Crystal  Symmetry  Case  Method  Remark  Formation energy [eV]
intermetallic ZrNb2  Fd-3m, #227  neutral zirconium antisite on the niobium site (Zr_{Nb}), zirconium-rich, 24 atoms/cell  PBEsol  -  0.5
InGa2P3  P3m1  neutral P vacancy (next to 4 Ga), 24-atom cell, from the pure elements  PBEsol  -  3.1
Li2GaAlGe2 (lithium gallium aluminum germanide)  R3m, #160  neutral gallium self-interstitial (Ga_{i}), 24-site supercell, all Δμ = 0 relative to the elemental phases  AM05  doubtful: it includes the strain energy of another functional's geometry  1.0
intermetallic Al2Cu  P-3m1, #164  neutral interstitial oxygen atom (O_{i}), aluminum-rich, 27 atoms/cell  MACE-MPA-0 (machine-learned potential)  -  -4.0